{"formula": "beta-CSi", "case": "antimony atom occupying a carbon lattice site (SbC), 1×10²⁰ cm⁻³ of defects in the +1 charge state, neglecting phonon-carrier scattering", "xc": "r2SCAN + T-matrix and Boltzmann transport", "remark": "this method missed its lab check on dopants that give free carriers; the defect's scattering is probably a little low; may not be converged in the phonon mesh", "relative decrease in lattice thermal conductivity κL at room temperature [%]": 64, "increase in inverse thermal conductivity at room temperature [m K/kW]": 3.5}